PBE gives zinc(II) selenide ((001) in-plane biaxial strain of -0.5%) (remark: doubtful) a half-trace of the in-plane stress tensor (compression negative) of -0.369 GPa. rev-vdW-DF2 predicts that W3MoS4Te4 in #156 ((0001) in-plane biaxial strain of -2%) has a half-trace of the in-plane stress tensor (compression negative) of -4.649 GPa. PBEsol gives Ge3Si3N8 in R3 (+1% biaxial strain in the (10-10) plane) a half-trace of the in-plane stress tensor (compression negative) of 4.426 GPa. LDA predicts that In3AlO6 in R3 (+2% biaxial strain in the (10-10) plane, other dimensions held) has a half-trace of the in-plane stress tensor (compression negative) of 7.689 GPa.